We ran MS0 on TiSn2O6 [P312] (remark: doubtful: it includes the strain energy of another functional's geometry) and found that its energy relative to the P-31m ordering with 67% unlike pairs is -45.08 meV per atom. When Ba3La6CoCu2 [P-31c] is calculated with vdW-DF3-opt1 (remark: doubtful: it includes the strain energy of another functional's geometry), the energy relative to the P-31m ordering with 67% unlike pairs is -1.795 meV per atom. When Pd2AuTe6 [P-31m] (P-31m order with 33% unlike pairs) is calculated with OFR2 (remark: doubtful: it includes the strain energy of another functional's geometry), the energy relative to the P-31m ordering with 67% unlike pairs is 6.189 meV per atom. When Pt2PdSe6 [P-31c] is calculated with TPSS (remark: doubtful: it includes the strain energy of another functional's geometry), the energy relative to the P-31m ordering with 67% unlike pairs is 3.025 meV per atom. We ran rev-vdW-DF2 on HfZr2Se6 [P-31m] (P-31m order with 33% unlike pairs) and found that its energy relative to the P-31m ordering with 67% unlike pairs is -0.146 meV per atom. We ran RPA@r2SCAN on Li2WF6 [P312] and found that its energy relative to the P-31m ordering with 67% unlike pairs is 89.81 meV per atom. We ran HSE06 on Li2TeF6 [P312] and found that its energy relative to the P-31m ordering with 67% unlike pairs is 57.90 meV per atom. When Hf2NbTe6 [P-31c] is calculated with LDA (remark: doubtful: it includes the strain energy of another functional's geometry), the energy relative to the P-31m ordering with 67% unlike pairs is 0.975 meV per atom. When Zr2TiS6 [P-31c] is calculated with PBE0-1/3 (remark: doubtful: it includes the strain energy of another functional's geometry), the energy relative to the P-31m ordering with 67% unlike pairs is -0.246 meV per atom. We ran HSE06+D3 on ZrSn2S6 [P-31c] and found that its energy relative to the P-31m ordering with 67% unlike pairs is -0.489 meV per atom. When Mn2GeBr6 [P-31c] is calculated with PBEsol+SOC (remark: doubtful: it includes the strain energy of another functional's geometry), the energy relative to the P-31m ordering with 67% unlike pairs is 0.091 meV per atom. When TaTi2O6 [P312] is calculated with MACE-MPA-0 (machine-learned potential), the energy relative to the P-31m ordering with 67% unlike pairs is 50.60 meV per atom. We ran LDA on HfTi2Te6 [P-31m] (P-31m order with 33% unlike pairs) (remark: doubtful: it includes the strain energy of another functional's geometry) and found that its energy relative to the P-31m ordering with 67% unlike pairs is -0.416 meV per atom.